Simulation summary

compound  symmetry  functional  remark  relative permittivity ε_r (electronic contribution, averaged over directions)  directionally averaged lattice thermal conductivity κ_L at 300 K [W/m·K]  lattice thermal conductivity perpendicular to the c axis at 300 K [W/m·K]  lattice contribution to the c-axis thermal conductivity at 300 K [W/m·K]  isotopically pure lattice thermal conductivity κ_pure at 300 K, averaged over x, y and z [W/m·K]  directionally averaged long-wavelength refractive index
HgGa4P4Se  R3m  PBEsol  doubtful  11.37  3.587  4.950  0.862  3.700  3.373